When monoclinic FePO4 is calculated with r2SCAN+U and HSE06, the static permittivity is 8.

We ran r2SCAN + SOC on CB electrons in AuAgO2 (space group #14) (remark: The undoped crystal's own electrons and holes change the coefficient by 10 μV/K or more up to 10¹⁹ per cm³ at 900 K, and the second set's often at heavier doping and lower temperature too. Those values hang on the gap, and on giving electrons and holes the same relaxation time. r2SCAN usually makes a gap too narrow. HSE06 gives these bands a gap of 1.85 eV) and found that its Seebeck coefficient at 600 K (doping 1e+18 per cm³) is -646 μV/K, its Seebeck coefficient at 600 K (doping 1e+19 per cm³) is -451 μV/K, its Seebeck coefficient at 600 K (doping 1e+20 per cm³) is -257 μV/K and its Seebeck coefficient at 600 K (doping 1e+21 per cm³) is -88 μV/K.